Computed values

Q: What does r²SCAN give for tellurium substituting for phosphorus (4-fold site) in orthorhombic Rh2LaP2 in Fmmm (sublattice concentration 1/12)?
A: The density of states within about 0.4 eV of the Fermi energy is 0.425 states/eV per atom.

Task: estimate the r²SCAN+rVV10 result for orthorhombic Co6VMn2Ge3 in Immm.
Answer: density of states within about 0.4 eV of the Fermi energy 0.303 states/eV per atom, spin polarisation in the vicinity of the Fermi level 92.03 % and highest spin magnetic moment among all atomic sites 3.448 Bohr magnetons